Computed values

compound; system; theory; remark; ΔE_conv [eV]
bare (100) facet of CaO; reaction Ca* + WCl6(g) → [1 W in Ca's place, with 4 Cl adsorbed]* + CaCl2(g) at a top Ca atom (originally bonded to 5 O), surface unit cell of 1.37 nm²; HSE06-D3(BJ)//r2SCAN+rVV10; not checked against measurements; -6.08